Simulation summary

| Formula | Space group | Functional | dNN(Rh–Si) [Å] | dNN(Rh–Ge) [Å] | dNN(La–Ge) [Å] |
|---|---|---|---|---|---|
| LaRhGeSi2 | I4mm | DFT-r2SCAN | 2.37 | 2.47 | 3.16 |